compound  space group  experiment  theory  result
LiMgSc5V2N8  P3m1  -  GGA-PBEsol  density 4.52 g/cm³; energy above competing phases 108 meV/atom; states at Fermi level 0.20 per eV per atom
CuCoScF$_7$  Cmc2$_1$, No. 36  -  r2SCAN+U  density 3.50 g/cm³; energy above competing phases 105 meV/atom
V$_4$WO$_9$  P$\bar{1}$, No. 2  -  r2SCAN+U  density 5.03 g/cm³; energy above competing phases 91 meV/atom
Pt$_2$CuIn  I4/mmm, No. 139  -  r2SCAN meta-GGA  density 15.31 g/cm³; cohesive energy 4.85 eV/atom; states at Fermi level 0.267 per eV per atom
Cu$_4$SnO$_4$  P1, No. 1  -  r2SCAN+rVV10  density 7.34 g/cm³; energy above competing phases 65 meV/atom; cohesive energy 4.43 eV/atom; states at Fermi level 0.10 per eV per atom
AlMo$_3$N$_5$  Pmm2, No. 25  -  r2SCAN meta-GGA  density 7.03 g/cm³; cohesive energy 5.66 eV/atom; states at Fermi level 0.142 per eV per atom
Re$_4$Os$_5$B  P2/m, No. 10  -  r2SCAN meta-GGA  density 21.03 g/cm³; energy above competing phases 19 meV/atom; cohesive energy 7.72 eV/atom; states at Fermi level 0.54 per eV per atom
Co$_2$PtCu$_2$  P4/mmm, No. 123  -  r2SCAN meta-GGA  density 12.05 g/cm³; energy above competing phases 35 meV/atom; cohesive energy 4.67 eV/atom; states at Fermi level 0.56 per eV per atom
CuGeP  Cc, No. 9  -  r2SCAN+rVV10  density 5.36 g/cm³; energy above competing phases 111 meV/atom; cohesive energy 3.90 eV/atom; states at Fermi level 0.07 per eV per atom
Cr$_2$MnGe  Ama2, No. 40  -  r2SCAN meta-GGA  density 7.05 g/cm³; energy above competing phases 85 meV/atom; cohesive energy 3.52 eV/atom; states at Fermi level 0.56 per eV per atom
RuIrTeO$_6$  P4$_2$nm, No. 102  -  r2SCAN+rVV10  density 8.45 g/cm³; energy above competing phases 111 meV/atom; cohesive energy 4.78 eV/atom; states at Fermi level 0.37 per eV per atom
Ti$_8$C$_2$N$_3$  C2/m, No. 12  -  r2SCAN meta-GGA  density 4.84 g/cm³; energy above competing phases 30 meV/atom; cohesive energy 6.48 eV/atom; states at Fermi level 0.51 per eV per atom
Mn2GeTaSe6  P-1  -  r2SCAN+rVV10  density 6.06 g/cm³; energy above competing phases 60 meV/atom; cohesive energy 4.24 eV/atom
Sr$_2$CoRh  R3m, No. 160  -  GGA-PBEsol  density 4.76 g/cm³; energy above competing phases 90 meV/atom; states at Fermi level 0.99 per eV per atom
FeGaO$_3$ (gallium iron oxide)  C2/m, No. 12  FeGaO3 (phase not stated): density = 5.53 g/cm³ (Ga(2-x)Fe(x)O3 with x about 1, orthorhombic)  r2SCAN+U  density 5.33 g/cm³; energy above competing phases 30 meV/atom
KGe$_3$N$_3$  C2/m, No. 12  -  r2SCAN meta-GGA  density 4.25 g/cm³; cohesive energy 3.90 eV/atom
VSe$_2$ (vanadium(IV) selenide)  Pnnm, No. 58  -  r2SCAN+D4  density 5.68 g/cm³; energy above competing phases 43 meV/atom; states at Fermi level 0.04 per eV per atom
Sn$_4$C  Cmcm, No. 63  -  r2SCAN meta-GGA  density 5.09 g/cm³; energy above competing phases 67 meV/atom; cohesive energy 4.06 eV/atom; states at Fermi level 0.08 per eV per atom
HfF4  P21/c  HfF4 (C2/c): cohesive energy = 5.97 eV per atom (heats of formation); HfF4 (monoclinic, C2/c): density = 7.13 g/cm³  r2SCAN+rVV10  density 7.28 g/cm³; cohesive energy 6.17 eV/atom
Fe$_5$N  P2/m, No. 10  -  r2SCAN meta-GGA  density 7.30 g/cm³; energy above competing phases 23 meV/atom; states at Fermi level 0.32 per eV per atom
Mg$_2$Pd$_3$Ti$_2$O$_{12}$  P$\bar{1}$, No. 2  -  r2SCAN+U  density 5.17 g/cm³; energy above competing phases 50 meV/atom
AlO(NO$_3$)  P6$_3$, No. 173  -  r2SCAN+rVV10  density 2.15 g/cm³; energy above competing phases 71 meV/atom; cohesive energy 4.78 eV/atom
IrWO$_5$  P2$_1$/c, No. 14  -  r2SCAN+rVV10  density 9.77 g/cm³; energy above competing phases 95 meV/atom; cohesive energy 5.98 eV/atom; states at Fermi level 0.16 per eV per atom
Na$_2$FeIrO$_6$  P2$_1$/c, No. 14  -  r2SCAN+U  density 6.01 g/cm³; energy above competing phases 37 meV/atom; states at Fermi level 0.34 per eV per atom
Si$_4$C$_3$NF  Pnma, No. 62  -  r2SCAN meta-GGA  density 3.01 g/cm³; energy above competing phases 56 meV/atom; cohesive energy 6.11 eV/atom
FeTiSnO$_6$  P$\bar{4}$2$_1$m, No. 113  -  r2SCAN+U+rVV10  density 5.43 g/cm³
Cs$_5$Se$_2$I  I4/mcm, No. 140  -  r2SCAN meta-GGA  density 4.06 g/cm³; energy above competing phases 30 meV/atom; cohesive energy 2.59 eV/atom
CrNi$_2$Ga$_2$  P4/nmm, No. 129  -  r2SCAN meta-GGA  density 8.43 g/cm³; energy above competing phases 44 meV/atom; cohesive energy 3.97 eV/atom; states at Fermi level 0.40 per eV per atom
Th$_2$ScP$_2$ON  R3m, No. 160  -  r2SCAN meta-GGA  density 7.37 g/cm³; energy above competing phases 29 meV/atom; cohesive energy 6.64 eV/atom
Al$_2$RuO$_5$  Cmcm, No. 63  -  r2SCAN meta-GGA  density 4.63 g/cm³; energy above competing phases 165 meV/atom; cohesive energy 5.81 eV/atom
GdIn$_2$O$_4$  C2/m, No. 12  -  r2SCAN meta-GGA  density 7.55 g/cm³; energy above competing phases 128 meV/atom; cohesive energy 5.19 eV/atom
Cu$_4$ZrO$_4$  P$\bar{1}$, No. 2  -  r2SCAN meta-GGA  density 6.84 g/cm³; cohesive energy 5.10 eV/atom; states at Fermi level 0.148 per eV per atom